{"formula": "SmInS3", "sg": "Pmc21", "xc": "DFT-r2SCAN", "remark": "4f moments left out", "magnetic moment [μB/atom]": 0.00}
{"formula": "AuSi", "sg": "Pnma", "xc": "DFT-r2SCAN", "magnetic moment [μB/atom]": 0.00}